Q: What does PBEsol on HSE06 geometries give for a Ni-for-Ge substitution in argutite (GeO2) (charge -2, spin 1, about D2h symmetry, nucleus: Ge with 6 O at 1.81 to 1.93 Å, 2.84 Å from the atom with the most spin, mean of 2 alike)?
A: The quadrupole coupling eQVzz/h of ⁷³Ge is -27.2 MHz and the net spin on the atom (in its Voronoi cell) is 0.000 electrons.

Q: What does DD-PBE0 on HSE06 geometries give for a N vacancy defect next to a Ge-for-Al substitution in wurtzite AlN [P6_3mc] (charge +1, spin 1/2, about Cs symmetry, nucleus: Ge with 3 N at 1.93 Å, part of the defect and with the most spin)?
A: The quadrupole coupling eQVzz/h of ⁷³Ge is 37.2 MHz and the net spin on the atom (in its Voronoi cell) is 0.225 electrons.